Calculated properties

Calculations on NiCu$_{2}$Al [P4/mmm] with DFT (r2SCAN) (remark: without LO-TO splitting) yield a highest optical phonon frequency at Γ of 324 cm⁻¹.
With DFT (PBEsol), we obtain for Na$_{4}$ZnSb$_{2}$ [R$\bar{3}$m] a K$_{0}$ of 18 GPa.
With DFT (r2SCAN), we obtain for FeAl$_{2}$Si [P6$_{3}$/mmc] an average volume per atom of 13.1 Å^3/atom.
Calculations on CoPdP [P4/nmm] with DFT (r2SCAN) (remark: without LO-TO splitting) yield a highest optical phonon frequency at Γ of 450 cm⁻¹.
With DFT (PBEsol), we obtain for InNbO$_{4}$ [P2$_{1}$2$_{1}$2] a calculated direct gap E$_{g}$,dir of 2.322 eV.
Calculations on TaNi$_{6}$Sn [P4/mmm] ((110) plane strained biaxially by -1%) with DFT (LDA) yield a density of states within about 0.2 eV of the Fermi energy of 0.556 states/eV per atom.
With DFT (LDA), we obtain for MgSbO2F [P21/m] (-2% uniaxial strain along [001]) an average volume per atom of 12.6 Å^3/atom.
Calculations on Pt8Co2ZnHg [I4/mmm] with DFT (r2SCAN) yield an average volume per atom of 14.8 Å^3/atom.